{"formula": "the gas-phase dissociative ionization e⁻ + SiMeI2 → SiI2⁺ + CH3 + 2 e⁻", "xc": "CCSD(T)//ωB97X-D3(BJ)", "remark": "not checked against measurements", "thermochemical threshold at 0 K [eV]": 10.76}
{"formula": "the gas-phase dissociative ionization e⁻ + SiF2(OH)2 → SiF(OH)2⁺ + F + 2 e⁻", "xc": "ωB97M-V//ωB97X-D3(BJ)", "remark": "not checked against measurements", "thermochemical threshold at 0 K [eV]": 14.38}
{"formula": "gas-phase dissociative electron attachment e⁻ + Si(OMe)3(StBu) → Si(OMe)2(StBu)⁻ + OCH3", "xc": "B2GP-PLYP-D3(BJ)//ωB97X-D3(BJ)", "remark": "not checked against measurements", "thermochemical threshold at 0 K [eV]": 3.51}
{"formula": "gas-phase dissociative ionization e⁻ + Se(SiMe3)F → SeF + SiMe3⁺ + 2 e⁻", "xc": "r²SCAN-D4//ωB97X-D3(BJ)", "remark": "not checked against measurements", "thermochemical threshold at 0 K [eV]": 9.54}